Calculated properties

SrPd2AsSb in I4mm was studied in PET-MAD-S 1.6 (machine-learned potential), where its E_f equals -0.8 eV per atom.
Within SevenNet-l3i5 (machine-learned potential), PdFePtNi in Pmmm is found to have an E_f of -0.1 eV per atom.
SnPb3Se2Te2 in Pm was studied in rev-vdW-DF2, where its E_f equals -0.4 eV per atom.
wurtzite InN in P63mc was studied in rev-vdW-DF2, where its E_f equals 0.0 eV per atom. As measured, it has a formation enthalpy of -21 kJ/mol (wurtzite, 298 K).
Fe4CoPdNi2 in P4/mmm was studied in PBE, where its E_f equals 0.1 eV per atom.
InGaAl5As7 in Cm was studied in vdW-DF-C09 (remark: doubtful: it includes the strain energy of another functional's geometry), where its E_f equals -0.4 eV per atom.
YIn7N8 in Cmmm was studied in PBE (remark: doubtful: it includes the strain energy of another functional's geometry), where its E_f equals -0.1 eV per atom.
Within r2SCAN, Li2NbAsO6 in R3 (remark: doubtful: it includes the strain energy of another functional's geometry) is found to have an E_f of -2.2 eV per atom.